Calculated properties

r2SCAN+U run on RbFe(SeO₄)₂ (space group P321, No. 150) finished: computed band gap = 2.5 eV
DFT-HSE06 run on Mg₂As₂O₇ (space group Cm, No. 8) finished: computed band gap = 2.8 eV
DFT-r2SCAN run on MnFe₃Ge₂ (space group P-62m, No. 189) finished: computed band gap = 0.0 eV
DD-r2SCANH with spin-orbit coupling run on kyawthuite (BiSbO₄) finished: computed band gap = 4.8 eV
DFT-HSE06 run on CsSn (space group P4₂/nmc, No. 137) finished: computed band gap = 1.6 eV
DFT-HSE06 run on Ag₂CuTaSe₄ (space group P-42m, No. 111) finished: computed band gap = 2.4 eV
DFT-r2SCAN run on RbCaCl₃ (space group Cmcm, No. 63) finished: computed band gap = 5.9 eV
an optimally tuned hybrid with spin-orbit coupling run on LiBaSeF (space group P4/nmm, No. 129) finished: computed band gap = 5.1 eV
DFT-HSE06 run on Ba₂SrWO₆ (space group R3, No. 146) finished: computed band gap = 4.8 eV
DFT-r2SCAN run on CaC2-type LuC₂ finished: computed band gap = 0.0 eV; vs lab value: band gap 0 eV (a metal, no gap)
HSEsol run on wurtzite-stannite Li₂CdGeS₄ finished: computed band gap = 3.5 eV; vs lab value: band gap 3.15 eV
DFT-HSE06 run on Tl₄CdTe₃ (space group I4/mcm, No. 140) finished: computed band gap = 0.0 eV